Computed values

crystal  symmetry  method  weight fraction released as H2 in the first step [%]
BaFe2H6  P6/mmm, No. 191  r2SCAN  1.19